crystal; system; functional; remark; result
amorphous Al₂O₃ with an unpassivated surface; ligand transfer O* + TiF4 → O-TiF3* + F*, which hands F to a top Al atom (originally bonded to 3 O), periodic surface cell, 1.11 nm² in area; transition-state theory on ωB97M-V//r2SCAN+rVV10; "not checked against measurements; a higher saddle may lie on the way; one patch of a glass that a learned potential made"; "log10 of the first-order rate constant in s⁻¹ for reaction of the adsorbed reactant at 150 °C 7.2; log10 of the first-order rate constant in s⁻¹ for reaction of the adsorbed reactant at 250 °C 8.2; log10 of the first-order rate constant in s⁻¹ for reaction of the adsorbed reactant at 350 °C 8.9"
Ge(111), with one H on each top Ge atom; etch step (*Ge)SiHF2 + HF(g) + H2O(g) → *GeH + H2O(g) + SiHF3(g) (HF breaking the last Si-Ge back bond, with H2O as the proton's relay), 1.25 nm² cell; transition-state theory on rev-vdW-DF2//r2SCAN+rVV10; "r2SCAN+rVV10 missed its lab check on barriers; a lower path may exist; other bonds change too"; "base-10 logarithm of the first-order rate constant in s⁻¹ for reaction of the adsorbed reactant at 25 °C -2.3; base-10 logarithm of the first-order rate constant in s⁻¹ for reaction of the adsorbed reactant at 250 °C 3.4; base-10 logarithm of the first-order rate constant in s⁻¹ for reaction of the adsorbed reactant at 600 °C 6.4"